Computed values

r2SCAN predicts that Y2AuGe [P2_1/m] has a plasma frequency of 3.15 eV, a root mean square (RMS) electron velocity on the Fermi surface of 3.62 ×10⁵ m/s, a ρλ of 19.5 ×10⁻¹⁶ Ω m², a min. plasma freq. of 1.98 eV, a Drude plasma energy (maximum over directions) of 4.43 eV and a ρ0λ along the best axis of 10.8 ×10⁻¹⁶ Ω m².
r2SCAN+rVV10 gives CuC10N2H8Br4 [P-1] a shortest H–C distance of 1.08 Å, a shortest N–C distance of 1.33 Å, a shortest C–Br distance of 1.89 Å, a shortest N–Cu distance of 1.96 Å and a shortest Cu–Br distance of 2.44 Å.
r2SCAN gives PuRuB4 [Pbam] an electronic density of states at the Fermi level N(EF) of 0.35 per eV per atom.
r2SCAN+rVV10 predicts that SbAsS3 [Pnma] has a calculated smallest direct gap of 1.66 eV and a calculated Eg (with SOC) of 1.46 eV. Experimentally, SbAsS3 (amorphous) has an optical gap of 1.87 eV (film, 298 K, indirect allowed Tauc fit, after 532 nm laser illumination, optical transmission).